DFT results

Calculations on interstitial H in Ti2CN in I41/amd (under 1 bar of H2, if no compound forms) with r2SCAN+rVV10 on rescaled r2SCAN geometries (remark: not checked against measurements) yield a log10 of the equilibrium concentration of dissolved H in atoms per host atom at 100 °C of -26.8, a log10 of the equilibrium concentration of dissolved H in atoms per host atom at 400 °C of -16.4 and a log10 of the equilibrium concentration of dissolved H in atoms per host atom at 800 °C of -11.6.